First-principles data

interstitial N at the coincidence interface of Si-terminated CoSi2(111) with β-Si3N4(0001) (one solute atom per 0.49 nm², matched at 4:1 surface cells, rotated by 0°, Si3N4 strained by -1.2% and -1.2%) was studied in r2SCAN (remark: not checked against measurements; an idealized interface, with no sites tried inside the Si3N4; may not be fully relaxed; the fracture surfaces are metastable), where its fracture-surface segregation energy of an interstitial solute relative to bulk CoSi2, solute on the CoSi2 side (negative if bound) equals -1.11 eV. interstitial B at the coincidence interface of Si-terminated CoSi2(111) with N-terminated WC-type TaN(0001) (one solute atom per 0.86 nm², matched at 7:12 surface cells, rotated by 10.9°, TaN strained by -2.2% and -2.2%) was studied in r2SCAN (remark: not checked against measurements; an idealized interface, with no sites tried inside the TaN; a lower structure may exist; the clean interface may be only metastable; the conductor would break within itself first; the fracture surfaces are metastable), where its fracture-surface segregation energy of an interstitial solute relative to bulk CoSi2, solute on the CoSi2 side (negative if bound) equals -1.96 eV. interstitial fluorine at the coincidence-lattice interface between Si-terminated CoSi2(111) and Si-terminated 3C-SiC(111) (one solute atom per 1.10 nm², matched at 9:13 surface cells, rotated by 13.9°, SiC strained by 1.5% and 1.5%) was studied in r2SCAN (remark: not checked against measurements; an idealized interface, with no sites tried inside the SiC), where its fracture-surface segregation energy of an interstitial solute relative to bulk CoSi2, solute on the CoSi2 side (negative if bound) equals -4.34 eV. interstitial F at the coincidence interface of Si-terminated CoSi2(111) with two sheets of graphene (one solute atom per 1.10 nm², matched at 3:7 surface cells, rotated by 10.9°, graphene strained by 0.1% and 0.1%) was studied in r2SCAN+rVV10 (remark: not checked against measurements; an idealized interface, with no sites tried inside the graphene), where its free-surface segregation energy from an interstitial site in bulk CoSi2 (negative if bound) (solute on the graphene fracture surface) equals -1.08 eV. H_i at the CoSi2(111)/Ru(0001) CSL interface (Si-terminated CoSi2) (one solute atom per 0.86 nm², matched at 7:13 surface cells, rotated by 5.2°, Ru strained by 2% and 2%) was studied in r2SCAN (remark: not checked against measurements; an idealized interface, with no sites tried inside the Ru; the conductor would break within itself first), where its free-surface segregation energy from an interstitial site in bulk CoSi2 (negative if bound) (solute on the Ru fracture surface) equals -1.61 eV.